First-principles data

regular Si–O bond in the interfacial region of Si4O5N2 on Si(001), 1.3 Å into the Si from interface 2, total charge 0, reaction: Si-O + H2 → Si-H + H-O by r²SCAN+rVV10 (remark: one path at one site in one model; not checked against measurements) → ΔE‡ (forward) 1.14 eV, reverse energy barrier 1.09 eV, EFS − EIS 0.04 eV
near-interface Si dangling bond backed by three O, SiO2 on Si0.75Ge0.25(110) strained to Si, 4.3 Å into the amorphous SiO2 from interface 2, total charge 0, reaction: Si-H + NH3 → Si-NH2 + H2 by HISS (remark: one path at one site in one model; an end point may not be fully relaxed; may include a change elsewhere in the stack; more than one step, with one saddle converged; the path dips below its start; the reactants have a lower arrangement; not checked against measurements) → ΔE‡ (forward) 1.15 eV
a Ga dangling bond (backed by three N) near the interface of SiO2 on the polar faces of Al0.25Ga0.75N, 0.6 Å into the Al0.25Ga0.75N from interface 1, the metal face, (0001), of Al0.25Ga0.75N against SiO2, total charge 0, reaction: among the atoms of Ga• + H2O, a step that breaks Ga-O and O-H and forms Al-O, Ga-H, Ga-O and Ga-O by r²SCAN (remark: one path at one site in one model; a more direct path may be much lower; may include a change elsewhere in the stack; the reactants have a lower arrangement; not checked against measurements) → ΔE‡ (forward) 1.58 eV
an O vacancy near the interface of amorphous Al2O3 on amorphous SiO2, 0.5 Å into the amorphous SiO2 from interface 1, total charge +2, reaction: H in the O vacancy + H on a nearby anion → the vacancy + H2 by HSE06 (remark: one path at one site in one model; an end point may not be fully relaxed; not checked against measurements) → ΔE‡ (forward) 1.50 eV